Simulation summary

Compound & Symmetry & System & Functional & Remark & Result \\
\hline
Au & Fm-3m & Cr migration by the vacancy mechanism, on Au's site, paired with a vacancy of Au & DFT (r2SCAN) & this method missed its lab check on differences between solutes & activation energy of diffusion with equilibrium vacancies 1.23 eV; Q at fixed vacancy concentration 0.80 eV \\
cubic RhAl & Pm-3m, No. 221 & K diffusing by the vacancy mechanism, Rh-site species + V_Rh pair, chemical-potential range cut off by elemental precipitation or spontaneous vacancies, stability against other compounds not imposed & RPBE on r²SCAN geometries & the same calculation in r2SCAN missed its lab check; may not be converged with the cell's size; an upper bound; diffusion in real samples may be far faster & Rh-rich activation energy for diffusion via equilibrium vacancies 4.31 eV; Al-rich activation energy for diffusion via equilibrium vacancies 2.72 eV \\
RuSi & Pm-3m & Y migration by the vacancy mechanism, on Si's site, paired with a vacancy of Si, rich limits set by the pure elements or spontaneous vacancies, ignoring other compounds & optB86b-vdW on r²SCAN geometries & the same calculation in r2SCAN missed its lab check; diffusion in real samples may be far faster & Ru-rich activation energy for diffusion via equilibrium vacancies 2.39 eV; Si-rich activation energy for diffusion via equilibrium vacancies 2.99 eV \\
AuAl2 & Fm-3m & Na migration by the vacancy mechanism, on Al's site, paired with a vacancy of Al, rich limits set by the pure elements or spontaneous vacancies, ignoring other compounds & RPBE on r²SCAN geometries & the same calculation in r2SCAN missed its lab check; diffusion in real samples may be far faster & Au-rich activation energy for diffusion via equilibrium vacancies 1.48 eV; Al-rich activation energy for diffusion via equilibrium vacancies 2.11 eV \\
cubic HfC & Fm-3m, No. 225 & Rh diffusing by the vacancy mechanism, C-site species + V_C pair, chemical-potential range cut off by elemental precipitation or spontaneous vacancies, stability against other compounds not imposed & optB86b-vdW on r²SCAN geometries & the same calculation in r2SCAN missed its lab check; diffusion in real samples may be far faster & Hf-rich activation energy for diffusion via equilibrium vacancies 2.87 eV; C-rich activation energy for diffusion via equilibrium vacancies 4.28 eV \\
WC & P-6m2 & Fe migration by the vacancy mechanism, on C's site, paired with a vacancy of C, rich limits set by the pure elements or spontaneous vacancies, ignoring other compounds & DFT (r2SCAN) & this method missed its lab check; an upper bound; a lower path may be missing; diffusion in real samples may be far faster & W-rich activation energy for diffusion via equilibrium vacancies 4.30 eV; C-rich activation energy for diffusion via equilibrium vacancies 4.76 eV \\
cubic Nb & Im-3m, No. 229 & Sc diffusing by the vacancy mechanism, occupying the Nb lattice site, associated with a missing Nb atom & PBEsol on r²SCAN geometries & the same calculation in r2SCAN missed its lab check on differences between solutes & activation energy of diffusion with equilibrium vacancies 3.03 eV; Q at fixed vacancy concentration 0.17 eV \\
orthorhombic Mo$_2$C & Pbcn, No. 60 & Rh diffusing by the vacancy mechanism, substituting for Mo, with an Mo vacancy partner, cell setting a < c < b, rich conditions bounded by the elemental phases or by spontaneous vacancy formation, other compounds neglected & optB86b-vdW on r²SCAN geometries & the same calculation in r2SCAN missed its lab check; diffusion in real samples may be far faster & Mo-rich activation energy for diffusion via equilibrium vacancies 5.14 eV; C-rich activation energy for diffusion via equilibrium vacancies 4.86 eV \\
HfN & Fm-3m & Os migration by the vacancy mechanism, on Hf's site, paired with a vacancy of Hf, rich limits set by the pure elements or spontaneous vacancies, ignoring other compounds & optB86b-vdW on r²SCAN geometries & the same calculation in r2SCAN missed its lab check; diffusion in real samples may be far faster & Hf-rich activation energy for diffusion via equilibrium vacancies 4.26 eV; N-rich activation energy for diffusion via equilibrium vacancies 2.60 eV \\
hexagonal Zr & P6$_3$/mmc, No. 194 & Au diffusing by the vacancy mechanism, occupying the Zr lattice site, associated with a missing Zr atom & optB86b-vdW on r²SCAN geometries & the same calculation in r2SCAN missed its lab check on differences between solutes & activation energy of diffusion with equilibrium vacancies 2.93 eV; Q at fixed vacancy concentration 0.76 eV \\
tetragonal IrO$_2$ & P4$_2$/mnm, No. 136 & Cr diffusing by the vacancy mechanism, Ir-site species + V_Ir pair, chemical-potential range cut off by elemental precipitation or spontaneous vacancies, stability against other compounds not imposed & RPBE on r²SCAN geometries & the same calculation in r2SCAN missed its lab check; diffusion in real samples may be far faster & Ir-rich activation energy for diffusion via equilibrium vacancies 6.10 eV; O-rich activation energy for diffusion via equilibrium vacancies 4.27 eV \\
orthorhombic RhSi & Pnma, No. 62 & Hf diffusing by the vacancy mechanism, Rh sublattice, paired with V_Rh, lattice parameters b < a < c, rich limits at the elemental references or the onset of spontaneous vacancy formation, other compounds not considered & PBEsol on r²SCAN geometries & the same calculation in r2SCAN missed its lab check; may not be converged with the cell's size; an upper bound; diffusion in real samples may be far faster & Rh-rich activation energy for diffusion via equilibrium vacancies 5.34 eV; Si-rich activation energy for diffusion via equilibrium vacancies 3.57 eV \\
hexagonal VN & P-6m2, No. 187 & Pd diffusing by the vacancy mechanism, N-site species + V_N pair, chemical-potential range cut off by elemental precipitation or spontaneous vacancies, stability against other compounds not imposed & DFT (r2SCAN) & this method missed its lab check; an upper bound; diffusion in real samples may be far faster & V-rich activation energy for diffusion via equilibrium vacancies 3.70 eV; N-rich activation energy for diffusion via equilibrium vacancies 6.41 eV \\
trigonal Nb$_2$N & P-31m, No. 162 & Zn diffusing by the vacancy mechanism, Nb-site species + V_Nb pair, chemical-potential range cut off by elemental precipitation or spontaneous vacancies, stability against other compounds not imposed & optB86b-vdW on r²SCAN geometries & the same calculation in r2SCAN missed its lab check; diffusion in real samples may be far faster & Nb-rich activation energy for diffusion via equilibrium vacancies 5.95 eV; N-rich activation energy for diffusion via equilibrium vacancies 4.38 eV \\
Ta2N & P-31m & Ir migration by the vacancy mechanism, on Ta's site, paired with a vacancy of Ta, rich limits set by the pure elements or spontaneous vacancies, ignoring other compounds & PBEsol on r²SCAN geometries & the same calculation in r2SCAN missed its lab check; diffusion in real samples may be far faster & Ta-rich activation energy for diffusion via equilibrium vacancies 5.55 eV; N-rich activation energy for diffusion via equilibrium vacancies 3.96 eV \\
hexagonal MoP & P-6m2, No. 187 & Ni diffusing by the vacancy mechanism, Mo-site species + V_Mo pair, chemical-potential range cut off by elemental precipitation or spontaneous vacancies, stability against other compounds not imposed & optB86b-vdW on r²SCAN geometries & the same calculation in r2SCAN missed its lab check; diffusion in real samples may be far faster & Mo-rich activation energy for diffusion via equilibrium vacancies 5.81 eV; P-rich activation energy for diffusion via equilibrium vacancies 4.44 eV \\
cubic Al$_3$Sc & Pm-3m, No. 221 & Bi diffusing by the vacancy mechanism, Al-site species + V_Al pair, chemical-potential range cut off by elemental precipitation or spontaneous vacancies, stability against other compounds not imposed & PBEsol on r²SCAN geometries & the same calculation in r2SCAN missed its lab check; diffusion in real samples may be far faster & Al-rich activation energy for diffusion via equilibrium vacancies 2.16 eV; Sc-rich activation energy for diffusion via equilibrium vacancies 1.53 eV \\
orthorhombic TiSi$_2$ & Fddd, No. 70 & Ir diffusing by the vacancy mechanism, at a Ti lattice site with a paired Ti vacancy, cell axes ordered a < b < c, rich limits bounded by the pure elements or by spontaneously forming vacancies, no competing compounds included & optB86b-vdW on r²SCAN geometries & the same calculation in r2SCAN missed its lab check; an upper bound; diffusion in real samples may be far faster & Ti-rich activation energy for diffusion via equilibrium vacancies 7.45 eV; Si-rich activation energy for diffusion via equilibrium vacancies 5.80 eV \\
tetragonal Ru$_2$Al$_3$ & I4/mmm, No. 139 & K diffusing by the vacancy mechanism, Al-site species + V_Al pair, chemical-potential range cut off by elemental precipitation or spontaneous vacancies, stability against other compounds not imposed & optB86b-vdW on r²SCAN geometries & the same calculation in r2SCAN missed its lab check; an upper bound; diffusion in real samples may be far faster & Ru-rich activation energy for diffusion via equilibrium vacancies 2.77 eV; Al-rich activation energy for diffusion via equilibrium vacancies 3.89 eV \\
cubic W & Im-3m, No. 229 & Y diffusing by the vacancy mechanism, occupying the W lattice site, associated with a missing W atom & RPBE on r²SCAN geometries & the same calculation in r2SCAN missed its lab check on differences between solutes & activation energy of diffusion with equilibrium vacancies 4.55 eV; Q at fixed vacancy concentration 1.31 eV \\
cubic ZrN & Fm-3m, No. 225 & Os diffusing by the vacancy mechanism, Zr-site species + V_Zr pair, chemical-potential range cut off by elemental precipitation or spontaneous vacancies, stability against other compounds not imposed & DFT (r2SCAN) & this method missed its lab check; a structure wasn't relaxed in its final electronic state; diffusion in real samples may be far faster & Zr-rich activation energy for diffusion via equilibrium vacancies 4.66 eV; N-rich activation energy for diffusion via equilibrium vacancies 2.45 eV \\
cubic RuTi & Pm-3m, No. 221 & Pd diffusing by the vacancy mechanism, Ru-site species + V_Ru pair, chemical-potential range cut off by elemental precipitation or spontaneous vacancies, stability against other compounds not imposed & RPBE on r²SCAN geometries & the same calculation in r2SCAN missed its lab check; an upper bound; diffusion in real samples may be far faster & Ru-rich activation energy for diffusion via equilibrium vacancies 6.15 eV; Ti-rich activation energy for diffusion via equilibrium vacancies 4.67 eV \\
tetragonal Ti$_2$CN & I4$_1$/amd, No. 141 & Zr diffusing by the vacancy mechanism, ordered alloy, substitutional on the Ti site, paired with a Ti vacancy & PBEsol on r²SCAN geometries & the same calculation in r2SCAN missed its lab check; diffusion in real samples may be far faster & Q with thermal equilibrium vacancies (relative to bulk Ti) 10.68 eV \\
NbAl3 & I4/mmm & Ca migration by the vacancy mechanism, on Al's site, paired with a vacancy of Al, rich limits set by the pure elements or spontaneous vacancies, ignoring other compounds & PBEsol on r²SCAN geometries & the same calculation in r2SCAN missed its lab check; diffusion in real samples may be far faster & Nb-rich activation energy for diffusion via equilibrium vacancies 3.07 eV; Al-rich activation energy for diffusion via equilibrium vacancies 3.64 eV \\
cubic OsAl & Pm-3m, No. 221 & Rh diffusing by the vacancy mechanism, Al-site species + V_Al pair, chemical-potential range cut off by elemental precipitation or spontaneous vacancies, stability against other compounds not imposed & optB86b-vdW on r²SCAN geometries & the same calculation in r2SCAN missed its lab check; a lower, disordered structure isn't counted; an upper bound; diffusion in real samples may be far faster & Os-rich activation energy for diffusion via equilibrium vacancies 5.62 eV; Al-rich activation energy for diffusion via equilibrium vacancies 6.36 eV \\
tetragonal Nb$_4$N$_3$ & I4/mmm, No. 139 & Ta diffusing by the vacancy mechanism, Nb-site species + V_Nb pair, chemical-potential range cut off by elemental precipitation or spontaneous vacancies, stability against other compounds not imposed & DFT (r2SCAN) & this method missed its lab check; diffusion in real samples may be far faster & Nb-rich activation energy for diffusion via equilibrium vacancies 5.15 eV; N-rich activation energy for diffusion via equilibrium vacancies 3.52 eV \\
Ni3Si & Pm-3m & Sn migration by the vacancy mechanism, starting from Sn on Ni's site and a vacancy of Ni, whose lowest pair has Sn moved to Si's site, rich limits set by the pure elements or spontaneous vacancies, ignoring other compounds & PBEsol on r²SCAN geometries & the same calculation in r2SCAN missed its lab check; an upper bound; diffusion in real samples may be far faster & Ni-rich activation energy for diffusion via equilibrium vacancies 2.42 eV; Si-rich activation energy for diffusion via equilibrium vacancies 1.72 eV \\
hexagonal Ti$_2$AlN & P6$_3$/mmc, No. 194 & Au diffusing by the vacancy mechanism, occupying the Al lattice site, associated with a missing Al atom & optB86b-vdW on r²SCAN geometries & the same calculation in r2SCAN missed its lab check; diffusion in real samples may be far faster & Q with thermal equilibrium vacancies (relative to bulk Al) 3.86 eV \\
TiB2 & P6/mmm & Ta migration by the vacancy mechanism, on Ti's site, paired with a vacancy of Ti, rich limits set by the pure elements or spontaneous vacancies, ignoring other compounds & DFT (r2SCAN) & this method missed its lab check; may not be converged with the cell's size; diffusion in real samples may be far faster & Ti-rich activation energy for diffusion via equilibrium vacancies 12.57 eV; B-rich activation energy for diffusion via equilibrium vacancies 9.21 eV \\